Computed values

crystal & symmetry & case & method & remark & electronic density of states near the Fermi level (within about 0.2 eV) [states/eV per atom] \\
\hline
orthorhombic AlPd5Mg2 (100) & Pbam, orthorhombic & 5.4 Å slab & r²SCAN & - & 0.357 \\
tetragonal RhTiBaP2 (100) & I-4m2, tetragonal & 7.9 Å slab & PBEsol & - & 0.703 \\
hexagonal Zn3PdY3Ge2 (10-10) & P-62m, hexagonal & 11.8 Å slab & r²SCAN+D3(BJ) & - & 0.454 \\
monoclinic La6SbBi5 (010) & C2/m, monoclinic & 20.8 Å slab & HSE06 & - & 0.149 \\
hexagonal Al3PdCo2Zr3 (10-10) & P-62m, hexagonal & 6.0 Å slab & HSE06 & - & 0.729 \\
orthorhombic AlZnTi3 (001) & Cmcm, orthorhombic & 7.8 Å slab & PBEsol & - & 1.294 \\
tetragonal CuRhTi (110) & I4mm, tetragonal & 6.7 Å slab & r²SCAN & - & 0.759 \\
Ga2Ni2Sr & - & (001)-oriented slab, thickness t ≈ 9 Å (ordered-cell indices), Au substitution at the outermost Ni sites & r²SCAN & - & 0.526 \\
cubic W2NbTa (110) & Fm-3m, cubic & 11.3 Å slab & MS1 & - & 0.783 \\
tetragonal SnIn (110) & I41/amd, tetragonal & 3.4 Å slab & LDA & doubtful & 0.648 \\
orthorhombic PtNb4 (100) & Fmmm, orthorhombic & 6.9 Å slab & r²SCAN+SOC & - & 1.299 \\
BaSr2In3 & - & (101) film, about 8 Å thick ({310} on the underlying cubic axes), with Ga for the outermost In & HSE12s & - & 0.564 \\